{"formula": "NiIrPt2 intermetallic", "sg": "Cmmm", "xc": "DFT (r2SCAN)", "magnetic moment per atom [μB/atom]": 0.39}
{"formula": "francium cerium cadmium selenide FrCeCdSe3", "sg": "Cmcm", "xc": "r2SCAN+rVV10", "magnetic moment per atom [μB/atom]": 0.00}
{"formula": "GdRhPt intermetallic", "sg": "Imma", "xc": "DFT (r2SCAN)", "magnetic moment per atom [μB/atom]": 2.40}
{"formula": "Zr5Fe4Ru intermetallic", "sg": "P4/mmm", "xc": "DFT (r2SCAN)", "magnetic moment per atom [μB/atom]": 0.00}
{"formula": "yttrium manganese rhodium germanide Y2MnRh4Ge3", "sg": "P-4m2", "xc": "DFT (r2SCAN)", "magnetic moment per atom [μB/atom]": 0.00}
{"formula": "CaCrTeO6", "sg": "P-31c", "xc": "DFT (r2SCAN)", "magnetic moment per atom [μB/atom]": 0.00}
{"formula": "potassium chromium bromide K2CrBr6", "sg": "Fm-3m", "xc": "r2SCAN+U+rVV10", "magnetic moment per atom [μB/atom]": 0.00}
{"formula": "Ga2AlCrSe6", "sg": "C2/c", "xc": "DFT (r2SCAN)", "magnetic moment per atom [μB/atom]": 0.00}